We ran r2SCAN on the substitutional Al-P pair (both on Ru sites) in hexagonal Ru (#194) (96-site supercell, pair separation 4.25 Å, lattice-site separation 4.27 Å, 3 common host neighbors) (remark: this method missed its lab check on indium's pairs in Cu and Ag; the interaction reaches far, so further shells and periodic images may matter) and found that its binding energy (positive if they attract) is -0.299 eV.